Calculated properties

Within r2SCAN, Ti at the Zr position neighboring N at the O position in monoclinic zirconia in P21/c, #14 (charge state +3, at the O site coordinated by 3 Zr at 2.05–2.16 Å) (remark: such values missed their lab check) is found to have an initial-state O 1s core-level binding energy shift relative to the pristine crystal for an atom 3.2 Å from the defect center (higher value of 2 inequivalent site types at that distance) of 0.78 eV, an O 1s binding energy shift relative to defect-free bulk in the initial-state approximation (single atom 3.3 Å from the defect centre) of 0.47 eV, an initial-state ΔEB(O 1s) w.r.t. perfect crystal (avg. of 2 atoms at r = 3.4 Å from defect center, lower-valued of 2 site types at this r) of 0.49 eV, an initial-state O 1s core-level binding energy shift relative to the pristine crystal for an atom 3.4 Å from the defect center (higher value of 2 inequivalent site types at that distance) of 0.60 eV and an O 1s binding energy shift relative to defect-free bulk in the initial-state approximation (single atom 4.2 Å from the defect centre) of 0.83 eV.